With r2SCAN+rVV10, we obtain for a free-standing (001) slab of polar orthorhombic (Pca21) Hf₀.₅Zr₀.₅O₂ with 6 cation layers (c is the polar axis, cation planes alternate between Hf and Zr, added ion pairs (H⁺ on the negative surface, OH⁻ on the positive), 3 per 1×2 cell of 53 Å²) (remark: not checked against measurements) an energy of the crystal that it was cut from relative to the bulk monoclinic (P21/c) phase of 39.3 meV per cation. With r2SCAN, we obtain for vacancy-mediated Ag diffusion on the Nb sublattice in Nb (path: the lowest for long-range travel) a migration barrier of 0.65 eV.